DFT results

Formula, Space group, System, Method, Remark, Result
(110) BC₃Sc₃ surface, "P4/mmm, tetragonal", 11.7 Å thick film, DFT-LDA, -, electron work function 4.14 eV
(101̄0) Ir₅Pd surface, "P3̄m1, trigonal", 9.4 Å thick film, r2SCAN meta-GGA, -, density of states within about 0.2 eV of the Fermi energy 1.115 states/eV per atom
GaIn₃Se₃Te, "Cm, monoclinic", "bismuth-for-tellurium substitution (next to 3 In), substituted fraction x = 1/6", HSE06+D3(BJ), doubtful: it includes the strain energy of another functional's geometry, substitutional energy 1.51 eV
(110) C₄Hf₃Zr surface, "P4/mmm, tetragonal", 9.2 Å thick film, r2SCAN+rVV10+SOC, -, density of states within about 0.2 eV of the Fermi energy 0.141 states/eV per atom
(010) CuLaSrTe₃ surface, "P2₁/m, monoclinic", 4.4 Å thick film, WC, doubtful: it includes the strain energy of another functional's geometry, surface energy 0.50 J m-2
N₂O₂Pt, "R3̄m, rhombohedral", -, r2SCAN+rVV10, doubtful, cell parameter along the c axis 23.61 Å
Ni4ZnAl, C2/m, -, GAM, -, density of states within about 0.2 eV of the Fermi energy 0.745 states/eV per atom
Ge₃Pt₂SiTi₄, "Amm2, orthorhombic", -, rev-vdW-DF2, -, density of states within about 0.4 eV of the Fermi energy 0.686 states/eV per atom
AgAl₄IrNiPt, "Amm2, orthorhombic", -, DFT (PBEsol), -, density of states within about 0.4 eV of the Fermi energy 0.336 states/eV per atom; IrPt₂NiAl₄–IrAg₂NiAl₄ mixing energy (I4mm endmembers as reference) 8.594 meV per atom
(0001) D024 Pt₃Ti surface, "P6₃/mmc, hexagonal", 15.7 Å thick film, r2SCAN+D3(BJ)-ATM+SOC, -, density of states within about 0.2 eV of the Fermi energy 0.489 states/eV per atom
(0001) AgSSeY surface, "R3̄m, rhombohedral", 10.9 Å thick film, HSE06 hybrid DFT, -, calculated electronic band gap 2.50 eV
tiemannite (mercury selenide), -, "sulfur-for-selenium substitution, substituted fraction x = 1/27", r2SCAN meta-GGA, -, substitutional energy 0.08 eV
Si₆VW₂, "C222, orthorhombic", -, HSE06 hybrid DFT, -, density of states within about 0.4 eV of the Fermi energy 0.219 states/eV per atom
Al₃Co, "Cmcm, orthorhombic", -, MS1, -, density of states within about 0.4 eV of the Fermi energy 0.284 states/eV per atom
(010) AuCa₂Pd surface, "P2₁/m, monoclinic", 4.5 Å thick film, r2SCAN meta-GGA, -, electron work function 3.12 eV
Cd2ZnSSe2, Pm, "neutral Cd vacancy (site 1 of 4), 48-atom cell", DFT (PBEsol), doubtful, net spin magnetization integrated over the cell 0.261 Bohr magnetons; max. atomic spin moment ms 0.024 Bohr magnetons
(112̄0) MoNbTi surface, "P3m1, trigonal", 8.9 Å thick film, r2SCAN+D3(BJ)-ATM+SOC, doubtful: it includes the strain energy of another functional's geometry, surface energy 2.59 J m-2
Pd₂Te, "I4/mmm, tetragonal", -, r2SCAN meta-GGA, -, density of states within about 0.2 eV of the Fermi energy 0.472 states/eV per atom; average Fermi velocity 7.858 10⁵ m/s
TeV₃, "Pm3̄n, cubic", "tantalum-for-vanadium substitution, substituted fraction x = 1/24", r2SCAN+rVV10, -, substitutional energy 0.60 eV
(112̄0) L11 AuCu surface, -, 12.7 Å thick film, DFT (PBEsol), -, electron work function 4.79 eV
FeO₆Pd₂, "P3̄1m, trigonal", "sheet, thickness of 2 layers", v2-sregTM, -, max. atomic spin moment ms 1.760 Bohr magnetons
Cl₂Co₃O₁₀Se₄, "C2/m, monoclinic", "neutral vacant oxygen site (site 2 of 3), 38-site supercell, all Δμ = 0 relative to the elemental phases", r2SCAN meta-GGA, -, E_f 2.72 eV
(101̄0) InSb₂Ti₆ surface, "P6̄2m, hexagonal", 18.8 Å thick film, DFT (PBEsol), -, density of states within about 0.2 eV of the Fermi energy 1.057 states/eV per atom
Ag₂HgS₂SnTe₂, "C2, monoclinic", "thallium-for-mercury substitution, substituted fraction x = 1/4", OFR2, doubtful: it includes the strain energy of another functional's geometry, substitutional energy 0.20 eV
(001) Ag₈Pt surface, "I4/mmm, tetragonal", 8.0 Å thick film, EAM (force field), -, surface energy 1.08 J m-2
AsMo₃P₂, "R32, rhombohedral", -, DFT-LDA, doubtful: it includes the strain energy of another functional's geometry, MoP–MoAs mixing energy (P6̄m2 endmembers as reference) 17.69 meV per atom
Al₄CuNi₂Pt, "Pmmm, orthorhombic", -, AM05, -, density of states within about 0.4 eV of the Fermi energy 0.323 states/eV per atom
(100) Au₂GeSb surface, "Pmmn, orthorhombic", 12.5 Å thick film, DFT (PBEsol), -, electron work function 4.56 eV
CCrMoN, "P3̄m1, trigonal", "neutral vacant molybdenum site (next to 6 C), simulation box of 32 atoms", r2SCAN meta-GGA, -, density of states within about 0.4 eV of the Fermi energy 0.304 states/eV per atom
AlBrH₆O₄, "C2/c, monoclinic", "sulfur-for-bromine substitution, substituted fraction x = 1/4", r2SCAN+D3(BJ), -, substitutional energy 2.88 eV
(110) AlCoIrPt surface, "P4mm, tetragonal", 3.9 Å thick film, HISS, -, calculated electronic band gap 0.00 eV
MgCo6SbAs3, P-6m2, "neutral Co vacancy (4-fold site), 33-atom cell", PBEsol+DMFT, -, largest paramagnetic-state d-shell local moment at long times 0.346 Bohr magnetons; largest unscreened (instantaneous) d-shell local moment 1.456 Bohr magnetons